{"compound": "isolated neutral B–In atom pair", "system": "lowest-lying state found, taken as positive with the positive pole at In", "method": "scalar-relativistic r2SCAN", "dipole moment with the atoms 1.5 Å apart [D]": 1.29, "dipole moment with the atoms 1.6 Å apart [D]": 1.28, "dipole moment with the atoms 1.8 Å apart [D]": 1.44, "dipole moment with the atoms 2 Å apart [D]": 1.76}
{"compound": "WBr5 adspecies on the Si termination of tetragonal WSi2(112)", "method": "detailed balance with unit sticking on RPBE//rev-vdW-DF2", "remark": "the same calculation in rev-vdW-DF2 missed its lab check on binding energies", "log10(kd/s⁻¹) for desorption at 200 °C": 0.5, "log10(kd/s⁻¹) for desorption at 300 °C": 3.6, "log10(kd/s⁻¹) for desorption at 400 °C": 5.7}
{"compound": "layer of C adatoms on the (10-11) surface of Ru", "system": "surface cell area 0.93 nm²", "method": "RPBE//rev-vdW-DF2", "E_f per adsorbate at 1.1 nm⁻² (average, referenced to CH4(g) and H2(g)) [eV]": 0.89, "E_f per adsorbate at 4.3 nm⁻² (average, referenced to CH4(g) and H2(g)) [eV]": 1.13, "E_f per adsorbate at 5.4 nm⁻² (average, referenced to CH4(g) and H2(g)) [eV]": 1.31, "E_f per adsorbate at 7.6 nm⁻² (average, referenced to CH4(g) and H2(g)) [eV]": 1.60}
{"compound": "hydroxylated w-ZnO(0001) with a bridging OH density of 5.6 nm⁻²", "system": "band of the Zn-O stretch of O bonded to Mo and Zn (mixed with the skeletal bend at Mo bonded to Cl and four O; one mode per cell) at the reacting site after the step O-H* + MoO2Cl2 → O-MoO2Cl* + HCl, cell area 1.1 nm²", "method": "PBEsol", "remark": "not checked against measurements; the slab has an unscreened polarization field; the product may have lower forms; rough, from few k-points", "sum of the two in-plane components of the infrared intensity per cell [km/mol]": 1.7}
{"compound": "gas-phase reaction SiI4 + H2S → SiI3(SH) + HI", "method": "CCSD(T)//PBE0-D3(BJ)", "remark": "not checked against measurements", "reaction enthalpy change, ΔH_rxn (298 K) [kJ mol⁻¹]": 18.0}
{"compound": "cubic InAs", "space_group": "F-43m", "system": "platinum at an interstitial site", "method": "DD-RSH-CAM", "remark": "a lower state may be missing; spin-orbit coupling matters here, and is left out; less sure for a partly filled d or f shell; this method missed its lab check", "donor level (+1/0) above Ev [eV]": 0.26, "donor level (+1/0) below Ec [eV]": 0.27}
{"compound": "an isolated pair of neutral Cd and Hf atoms", "system": "lowest electronic state found, relative to the separate atoms", "method": "scalar-relativistic CCSD(T)", "remark": "not checked against measurements; lacks spin-orbit coupling, which matters here", "potential energy of interaction with the atoms 1.1 Å apart [eV]": 161.2, "potential energy of interaction with the atoms 1.2 Å apart [eV]": 105.3, "potential energy of interaction with the atoms 1.3 Å apart [eV]": 69.75, "potential energy of interaction with the atoms 1.4 Å apart [eV]": 46.75, "potential energy of interaction with the atoms 1.5 Å apart [eV]": 31.74, "potential energy of interaction with the atoms 1.6 Å apart [eV]": 21.84}
{"compound": "N-doped amorphous In-Zn-O (one N_O, In:Zn = 5:1)", "system": "O site originally coordinated by three In atoms at 2.04, 2.07 and 2.11 Å", "method": "HSE06 (relaxed in HSE06)", "remark": "a learned potential made the glass; not checked against measurements, and a related check on crystals missed; one site in one model", "energy of the oxygen vacancy filling reaction with half a molecule of N2 (defect charge 0 unfilled and -1 filled, Fermi level at the conduction band minimum, negative if favoured) [eV]": 1.89, "energy of the oxygen vacancy filling reaction with half a molecule of N2 (defect charge +2 unfilled and -1 filled, Fermi level at the conduction band minimum, negative if favoured) [eV]": 2.01}
{"compound": "monoclinic P21/c HfO2 with 6.25% anion-site N doping and 3.12% of O sites vacant for charge compensation", "system": "fully relaxed Hf32O58N4 supercell", "method": "r2SCAN", "remark": "not checked against measurements", "shortest edge length of the pseudo-cubic unit cell [Å]": 5.133, "bpc (apc ≤ bpc ≤ cpc) [Å]": 5.177, "pseudocubic long-axis length [Å]": 5.305}
{"compound": "dimerized Si(100) (2×1) with a single F chemisorbed on every dimer atom", "system": "one impact of a neutral 50 eV Ar atom, incident along the normal, on a line that passes 1.31 Å from Si 2.5 Å below the top and 0.63 Å from Si 3.9 Å below the top, slab at 0 K, depths below the host's highest atom, negative above it", "method": "r2SCAN molecular dynamics", "remark": "one trajectory, not a mean", "instantaneous projectile kinetic energy (t = 26.2 fs) [eV]": 47.44, "instantaneous projectile kinetic energy (t = 30.5 fs) [eV]": 44.76, "instantaneous projectile kinetic energy (t = 48 fs) [eV]": 13.98, "instantaneous projectile kinetic energy (t = 56 fs) [eV]": 2.61, "instantaneous projectile kinetic energy (t = 221 fs) [eV]": 0.91, "instantaneous projectile kinetic energy (t = 326 fs) [eV]": 0.97}
{"compound": "gas-phase reaction Rh(EtCp)(chd) → Rh(cyclo[CH2CHCHCHCHCH])(EtCp) + H", "system": "chd: 1,3-cyclohexadiene", "method": "PBE0-D3(BJ)", "remark": "not checked against measurements", "molar enthalpy of reaction at 298 K [kJ mol⁻¹]": 334.1, "entropy change on reaction at a temperature of 298 K and a pressure of 1 bar [J/(mol K)]": 127}
{"compound": "AlAs", "space_group": "F-43m", "system": "Si on Al's site at the antiphase boundary on (110), after a lateral shift from the ideal structure, charge state +1", "method": "HSE06 on r2SCAN geometries", "remark": "not checked against measurements; the reference site may not be converged", "ΔE_seg (site adjacent to the fault plane, nearest position, negative = segregation favored) [eV]": -0.680}
{"compound": "initially unpassivated molybdenum (100) surface with fluorine adsorbed to an areal density of 5.1 atoms/nm²", "system": "reaction 1/2 F2(g) → F(surface), 0.79 nm² surface cell", "method": "rev-vdW-DF2//r2SCAN+rVV10", "remark": "r2SCAN+rVV10 missed its lab check; r2SCAN+rVV10's magnetism here may be an artefact", "mean energy of reaction for building up this coverage from zero [eV]": -4.34, "interval-averaged reaction energy (coverage from 2.5/nm² to the current coverage) [eV]": -4.38}
{"compound": "clean Si-Co-Si trilayer-terminated CoSi2(111)", "system": "C atom (bonded to O and Co; C-O 1.14 Å, C-Co 1.75 Å) of intact adsorbed Co(CO)3(NO), adsorbed at a surface density of 0.91 × 10¹⁴ per cm²", "method": "r2SCAN ΔSCF on r2SCAN+rVV10 geometries", "remark": "not checked against measurements; at best metastable, as a reacted form is lower", "XPS chemical shift of C 1s vs. C bonded to O and Co in the free Co(CO)3(NO) molecule, corrected by adding the adsorbate-free surface's work function [eV]": -2.09, "initial-state part of the C 1s shift (relative to C bonded to O and Co in gaseous Co(CO)3(NO), after adding the adsorbate-free surface's work function) [eV]": 0.69, "final-state (screening) part of the C 1s shift (relative to C bonded to O and Co in gaseous Co(CO)3(NO), after adding the adsorbate-free surface's work function) [eV]": -2.78}
{"compound": "wurtzite-type AlN with Sc substituting 25% of the cations in c-axis-oriented columns", "system": "fully relaxed Al36Sc12N48 supercell", "method": "r2SCAN+rVV10", "remark": "the same calculation in HSE06 missed its lab check", "calculated energy band gap (counting any defect levels) [eV]": 3.85}
{"compound": "amorphous SiO2 surface model (OH coverage = 4.1 nm⁻²)", "system": "band of the Hf-N stretch of N bonded to two C and Hf (mixed with the skeletal bend at N bonded to two C and Hf; the lower in wavenumber of 2 such; 2 modes per cell) at the reacting site before the step O-H* + O-Hf(NEtMe)3* → (O)2Hf(NEtMe)2* + HNEtMe (earlier: Hf(NEtMe)4 binds at O-H and loses NEtMe as HNEtMe), cell area 1.5 nm²", "method": "rev-vdW-DF2", "remark": "one small patch, and a learned potential made the glass", "mean internuclear distance r of the bonds taking part in the stretch [Å]": 2.054}